Computed values

Compound; Symmetry; System; Functional; Remark; Result
amorphous HfO2 with 6.7 OH groups/nm²; -; "C atom (bonded to 3 H and Al; 0.2 Å below the adsorbate-free surface's top heavy atom) of intact adsorbed AlMe2(OiPr), coverage = 0.84/nm2"; r2SCAN ΔSCF on r2SCAN+rVV10 geometries; "not checked against measurements; one small patch, and a learned potential made the glass"; "chemical shift of the carbon 1s binding energy relative to carbon bound to 3 H and Al in dimethylaluminium isopropoxide vapour -1.78 eV; initial-state part of the C 1s shift (relative to C bonded to 3 H and Al in gaseous AlMe2(OiPr)) -0.53 eV; final-state (screening) part of the C 1s shift (relative to C bonded to 3 H and Al in gaseous AlMe2(OiPr)) -1.25 eV"
clean (110) surface of tungsten; -; "C atom (bonded to 3 F and C; C-F 1.34 to 1.35 Å, C-C 1.51 Å) of intact adsorbed hexafluoroacetylacetone (enol), coverage = 0.88/nm2"; PBEsol ΔSCF on r2SCAN+rVV10 geometries; not checked against measurements; core-level C 1s binding-energy shift (relative to C bonded to 3 F and C in gaseous Hhfac, 1.32, 1.34, 1.35 and 1.54 Å from its heavy neighbours, after adding the adsorbate-free surface's work function) -2.41 eV
low-cristobalite SiO2 (101) facet terminated by single silanols at 4.9/nm²; -; "C atom (in CH4InO; bonded to 3 H and In) of the adsorbed product of the step O-InMe2* + H2O → O-InMe(OH)* + CH4 (earlier: InMe3 binds at O-H and loses Me as CH4), coverage = 0.61/nm2"; PBEsol ΔSCF on r2SCAN+rVV10 geometries; "not checked against measurements; the product may have lower forms"; C 1s CLS (ref.: C bonded to 3 H and In in InMe3 gas) 0.78 eV
clean NiSi(010) surface (indexed in Pnma with b as the shortest axis); -; C atom (bonded to O and Co, and to Si of the surface) of intact adsorbed CoCp(CO)2, coverage = 0.89/nm2; RPBE ΔSCF on r2SCAN+rVV10 geometries; "not checked against measurements; the thin slab distorts; the surface is metastable, as it has a lower form; partly dissociated, with a bond stretched by over 18%; a bond of the surface opens"; vacuum-referenced C 1s binding-energy shift ΔEb (adsorbate-free work function φ added) from C attached to O and Co in gaseous (η⁵-C₅H₅)Co(CO)₂ -2.62 eV
clean (110)-oriented NiAl surface; -; "C atom (bonded to 3 H and Al; one of 2 alike) of intact adsorbed AlMe3, coverage = 1.08/nm2"; RPBE ΔSCF on r2SCAN+rVV10 geometries; not checked against measurements; C 1s binding energy shift relative to C bonded to 3 H and Al in gas-phase trimethylaluminum, with the work function of the adsorbate-free surface added -1.98 eV
amorphous Al2O3 with 7.2 OH groups/nm²; -; "C atom (bonded to 3 H and Si; C-Si 1.84 Å) of intact adsorbed SiMe2(NMe2)2, coverage = 0.90/nm2"; HSE06 ΔSCF on r2SCAN+rVV10 geometries; "not checked against measurements; one small patch, and a learned potential made the glass; the surface is metastable, as it has a lower form"; C 1s binding energy shift relative to C bonded to 3 H and one Si in gas-phase SiMe2(NMe2)2 0.11 eV
clean (111) surface of rhodium; -; "C atom (in C6H18N3Si; bonded to 3 H and N; C-N 1.47 Å; one of 5 alike) of reacted SiH(NMe2)3 (split into C6H18N3Si (on Rh) and H (on Rh)), coverage = 1.01/nm2"; RPBE ΔSCF on r2SCAN+rVV10 geometries; "not checked against measurements; other products may be lower"; C 1s binding energy shift with respect to C bound to 3 H and one N in gaseous tris(dimethylamino)silane after addition of the adsorbate-free substrate's work function -0.60 eV
clean Si(100)-p(2×2) with buckled dimers; -; "C atom (in C4H10AlO; bonded to H, O and 2 C) of reacted AlMe2(OiPr) (split into C4H10AlO (on Si) and CH3 (on Si)), coverage = 0.85/nm2"; HSE06 ΔSCF on r2SCAN+rVV10 geometries; "not checked against measurements; other products may be lower; less sure, as electrons probably drifted into a level that the hole pulls down"; C 1s core-level shift with respect to C bound to H, O and 2 C in gas-phase dimethylaluminum isopropoxide 0.38 eV
clean (111) surface of iridium; -; C atom (bonded to 3 H and C) of intact adsorbed EtOH, coverage = 0.98/nm2; RPBE ΔSCF on r2SCAN+rVV10 geometries; not checked against measurements; core-level C 1s binding-energy shift (relative to C bonded to 3 H and C in gaseous EtOH, after adding the adsorbate-free surface's work function) -0.92 eV
Mo(110) with half a monolayer of O adsorbed at three-fold hollows in a (2×1) pattern; -; "C atom (bonded to 3 H and N; one of 4 alike) of intact adsorbed SiMe2(NMe2)2, coverage = 0.89/nm2"; RPBE ΔSCF on r2SCAN+rVV10 geometries; not checked against measurements; C 1s XPS chemical shift vs. C bonded to 3 H and N in BDMADMS vapor with the adsorbate-free surface's work function added -0.71 eV
clean Ge(100)-p(2×2) with buckled dimers; -; C atom (bonded to 3 H and C) of intact adsorbed EtOH, coverage = 0.78/nm2; PBEsol ΔSCF on r2SCAN+rVV10 geometries; not checked against measurements; core-level C 1s binding-energy shift (relative to C bonded to 3 H and C in gaseous EtOH) -0.35 eV
InGaZnO4 (amorphous, bare surface); -; "C atom (bonded to 3 H and C; C-C 1.51 Å) of intact adsorbed AlMe2(OiPr), coverage = 0.86/nm2"; PBEsol ΔSCF on r2SCAN+rVV10 geometries; "not checked against measurements; one small patch, and a learned potential made the glass"; C 1s core-level shift with respect to C bound to 3 H and one C in gas-phase dimethylaluminum isopropoxide (DMAI) 0.02 eV
bare Cu(111); -; C atom (bonded to 2 H and 2 C) of intact adsorbed Si(nPr)(OMe)3, coverage 0.67 per nm²; RPBE ΔSCF on r2SCAN+rVV10 geometries; not checked against measurements; core-level C 1s binding-energy shift (relative to C bonded to 2 H and 2 C in gaseous Si(nPr)(OMe)3, after adding the adsorbate-free surface's work function) -0.91 eV
H/Ru(0001) (1 ML, fcc hollow); -; "C atom (in C7H20NSi, which has no bond to the surface; bonded to 3 H and Si; C-Si 1.85 Å; one of 2 alike) of reacted SiMe3(NEt2) (turned into C7H20NSi (with H from the slab, with no bond to the surface)), coverage = 0.99/nm2"; r2SCAN ΔSCF on r2SCAN+rVV10 geometries; "not checked against measurements; other products may be lower; the hole is probably overscreened in this small cell; a charge-transfer final state, so the main line may lie higher"; "core-level C 1s binding-energy shift (relative to C bonded to 3 H and Si in gaseous SiMe3(NEt2), after adding the adsorbate-free surface's work function) 0.97 eV; final-state (screening) part of the C 1s shift (relative to C bonded to 3 H and Si in gaseous SiMe3(NEt2), after adding the adsorbate-free surface's work function) -1.42 eV"
bare CoSi2(111), ending in a Si-Co-Si trilayer; -; "C atom (in C4CoO4; bonded to O and Co; C-O 1.14 Å, C-Co 1.78 Å; one of 4 alike) of reacted Co2(CO)8 (split into 2 × C4CoO4 (on Co and Si)), coverage 0.91 per nm²"; RPBE ΔSCF on r2SCAN+rVV10 geometries; "not checked against measurements; other products may be lower"; EB(C 1s) + φ(adsorbate-free surface) − EB(C 1s of gaseous Co2(CO)8, site bonded to O and 2 Co) -1.56 eV
a-Si3N4 with 4.3 NH2/nm² and 4.3 NH/nm²; -; C atom (bonded to 3 H and C) of intact adsorbed butanal, coverage = 0.86/nm2; r2SCAN ΔSCF on r2SCAN+rVV10 geometries; "not checked against measurements; one small patch, and a learned potential made the glass; the surface is metastable, as it has a lower form; at best metastable, as a reacted form is lower"; "core-level C 1s binding-energy shift (relative to C bonded to 3 H and C in gaseous butanal) -1.10 eV; initial-state part of the C 1s shift (relative to C bonded to 3 H and C in gaseous butanal) -0.18 eV; final-state (screening) part of the C 1s shift (relative to C bonded to 3 H and C in gaseous butanal) -0.92 eV"
OH-covered 4H-SiC (0001) face (one OH per topmost silicon atom); -; "C atom (in C8H26N4Zr; bonded to 3 H and N; one of 8 alike) of reacted Zr(NMe2)4 (turned into C8H26N4Zr (with H2 from the slab, on O)), coverage = 1.02/nm2"; PBEsol ΔSCF on r2SCAN+rVV10 geometries; "not checked against measurements; an idealized termination; other products may be lower"; C 1s binding energy shift with respect to C bound to 3 H and one N in gas-phase TDMAZr -0.66 eV
clean c-TaN(100) with a distorted structure; -; C atom (bonded to 2 H, C and S) of intact adsorbed EtSH, coverage = 0.65/nm2; PBEsol ΔSCF on r2SCAN+rVV10 geometries; "not checked against measurements; the thin slab distorts; the surface is metastable, as it has a lower form; the slab is probably too thin, so it may be 0.4 eV off"; core-level C 1s binding-energy shift (relative to C bonded to 2 H, C and S in gaseous EtSH, after adding the adsorbate-free surface's work function) -1.93 eV
AlN(0001) with three NH2 and one NH3 per four outermost Al atoms, one on each; -; "C atom (in CHO2, which has no bond to the surface; bonded to H and 2 O) of reacted HCOOH (split into CHO2 (with no bond to the surface) and H (on N)), coverage = 1.00/nm2"; HSE06 ΔSCF on r2SCAN+rVV10 geometries; "not checked against measurements; the slab has an unscreened polarization field; other products may be lower"; C 1s core-level binding energy shift ΔEB referenced to C coordinated by H and 2 O in the free HCOOH molecule -4.09 eV
hydroxylated anatase TiO2(001), with 4.7 terminal OH per nm²; -; "C atom (in C5H16NSi, which has no bond to the surface; bonded to 3 H and Si; C-Si 1.86 Å) of reacted SiMe3(NMe2) (turned into C5H16NSi (with H from the slab, with no bond to the surface)), coverage 0.78 per nm²"; HSE06 ΔSCF on r2SCAN+rVV10 geometries; "not checked against measurements; the real surface's full reconstruction is left out; other products may be lower"; C 1s binding energy shift vs. C bound to 3 H and Si in gas-phase DMATMS 1.46 eV
bare Al(111); -; "C atom (bonded to H and 2 C; one of 5 alike) of intact adsorbed aniline, coverage 0.91 per nm²"; RPBE ΔSCF on r2SCAN+rVV10 geometries; not checked against measurements; EB(C 1s) + φ(adsorbate-free surface) − EB(C 1s of aniline gas, site bonded to H and 2 C with heavy atoms at 1.39 and 1.39 Å) -1.26 eV
clean (100)-oriented TiN surface; -; "C atom (in C5H2F5O2; bonded to 2 F and C) of reacted hexafluoroacetylacetone (enol) (split into C5H2F5O2 (on Ti) and F (on Ti)), coverage = 0.86/nm2"; PBEsol ΔSCF on r2SCAN+rVV10 geometries; "not checked against measurements; other products may be lower"; core-level C 1s binding-energy shift (relative to C bonded to 3 F and C in gaseous Hhfac, 1.34, 1.34, 1.34 and 1.52 Å from its heavy neighbours, after adding the adsorbate-free surface's work function) -7.35 eV
bare Co(0001); -; "C atom (in CH3S; bonded to 3 H and S) of reacted MeSH (split into CH3S (on Co) and H (on Co)), coverage 1.19 per nm²"; RPBE ΔSCF on r2SCAN+rVV10 geometries; "not checked against measurements; other products may be lower"; core-level C 1s binding-energy shift (relative to C bonded to 3 H and S in gaseous MeSH, after adding the adsorbate-free surface's work function) -1.97 eV
BN; No. 216; C–vacancy defect pair (C(N)–V(N)), charge 0, atom: C with 4 B at 1.51 to 1.58 Å, part of the defect; HSE06 ΔSCF on r2SCAN geometries; such values missed their lab check; C 1s core-level binding energy shift relative to substitutional C on the N site in charge state -1 0.97 eV